r2SCAN meta-GGA predicts that Pt2Si3 (space group P6_3/mmc) has an average volume per atom of 15.9 Å³ per atom.